Calculated properties

1. shorted FeCAP made of (001)-oriented Pca21 Hf0.5Zr0.5O2 and (100)-oriented, oxygen-terminated IrO2 electrodes, 8 cation planes thick, ordered alloy, rutile IrO2 strained to fit the film, abrupt single-domain model, polarization counted from cubic fluorite, with 1 O removed for each outermost cation at its top interface, polarized toward the top interface, at the interface that the polarization points away from: r²SCAN+rVV10 (remark: not checked against measurements; some inner layers became tetragonal or distorted; an electrode reconstructed; the film reconstructed here) density of atomic contacts across the interface between film-side Hf and electrode-side Ir 6.3 per nm², minimum distance between Hf in the film and Ir in the electrode 3.04 Å, average Hf–Ir contact length (Hf in the film, Ir in the electrode) 3.21 Å